Computed values

formula, space group, system, method, result
tantalum osmium silver oxide TaOsAgO6, "P312, trigonal", "(0001)-plane biaxial strain: +2%, cell clamped out of plane", OFR2, density of electronic states g(E) within roughly 0.2 eV on either side of the Fermi level 0.357 states/eV per atom; DOS spin polarization near EF 64.88 %; maximum atom-resolved spin moment 1.360 μB
intermetallic Pd3AuSn6, "R-3m, rhombohedral", -, PBEsol, density of electronic states g(E) within roughly 0.2 eV on either side of the Fermi level 0.332 states/eV per atom; shear modulus (VRH average) 27.95 GPa; aggregate Young's modulus Y (VRH) 76.47 GPa; elastic constant C11 127.7 GPa; elastic constant C12 84.51 GPa; elastic constant C13 71.17 GPa